Simulation summary

Q: What does PBEsol give for CuAlSeS in No. 6?
A: The bulk modulus is 14 GPa.

Task: estimate the PET-OMat-S (machine-learned potential) result for KLi2Ag2NBr2 in R-3m.
Answer: bulk modulus 32 GPa

Task: estimate the HSE03 result for RbCs₄AuP₂ in No. 166.
Answer: bulk modulus 17 GPa

Q: What does HSE06 give for V₆RhSi in No. 200?
A: The bulk modulus is 231 GPa.

Q: What does PBEsol give for Ag₂PbSnS₂Se₂ in No. 5?
A: The bulk modulus is 35 GPa.

Task: estimate the MACE-MPA-0 (machine-learned potential) result for Li₂BaTiO₄ in No. 121.
Answer: bulk modulus 71 GPa

Q: What does HSE06 give for CaGa3 in Pm-3m?
A: The bulk modulus is 46 GPa.

Q: What does PBEsol give for HfS₂ in No. 227?
A: The bulk modulus is 46 GPa.
Measurements on HfS2 (P-3m1) find a bulk modulus of 31.9 GPa.

Q: What does PBEsol give for NbRu2 in P63/mmc?
A: The bulk modulus is 267 GPa.

Task: estimate the PBEsol result for LaRhGe in I41md.
Answer: bulk modulus 106 GPa

Task: estimate the SevenNet-0 (machine-learned potential) result for La2C in P4/mmm.
Answer: bulk modulus 59 GPa

Task: estimate the PBEsol result for Mg2CdZnO4 in R-3m.
Answer: bulk modulus 161 GPa

Q: What does PBEsol give for BaPd₂Ag₄ in No. 139?
A: The bulk modulus is 95 GPa.

Task: estimate the PBEsol result for Al2AsSb in R3m.
Answer: bulk modulus 61 GPa

Task: estimate the PET-MAD-S 1.6 (machine-learned potential) result for TaTiGe₂Si₂ in No. 38.
Answer: bulk modulus 139 GPa

Q: What does SevenNet-0 (machine-learned potential) give for LiSnAs in No. 166?
A: The bulk modulus is 33 GPa.

Task: estimate the PET-OMAD-S (machine-learned potential) result for NbV₂Mo₃ in No. 12.
Answer: bulk modulus 210 GPa

Task: estimate the PET-OMAD-S (machine-learned potential) result for Ge₃Pb₅ in No. 215.
Answer: bulk modulus 37 GPa

Q: What does PBEsol give for Zr6C2B in P-31m?
A: The bulk modulus is 112 GPa.

Task: estimate the PBEsol result for V₄GaPb in No. 123.
Answer: bulk modulus 155 GPa

Task: estimate the PBEsol result for BaSrPBr in No. 160.
Answer: bulk modulus 30 GPa

Q: What does PBEsol give for Pd5PtAg2 in Immm?
A: The bulk modulus is 192 GPa.

Task: estimate the PBEsol result for YAuP in No. 187.
Answer: bulk modulus 115 GPa

Task: estimate the HSE06 result for Ta₂Nb in No. 139.
Answer: bulk modulus 197 GPa

Q: What does r2SCAN give for Sc₂RuCo in No. 123?
A: The bulk modulus is 139 GPa.

Task: estimate the PBEsol result for cinnabar-type HgSe in P3221.
Answer: bulk modulus 31 GPa
In the lab, HgSe (zincblende, F-43m) shows a bulk modulus of 50 GPa.

Task: estimate the PET-OMAD-S (machine-learned potential) result for Ta₂CuCS₂ in No. 156.
Answer: bulk modulus 160 GPa

Q: What does PET-MAD-S 1.6+D3(BJ) (machine-learned potential) give for ZnGa₂SnO₆ in No. 164?
A: The bulk modulus is 76 GPa.

Task: estimate the MACE-MPA-0 (machine-learned potential) result for AgInGeO4 in I-4.
Answer: bulk modulus 57 GPa

Q: What does SevenNet-0 (machine-learned potential) give for CaO₃ in No. 41?
A: The bulk modulus is 69 GPa.

Task: estimate the PBEsol result for VRuAgAu in No. 47.
Answer: bulk modulus 200 GPa

Task: estimate the PBEsol result for ordered Ba₀.₇₅Ca₀.₂₅ZnGe in No. 12.
Answer: bulk modulus 48 GPa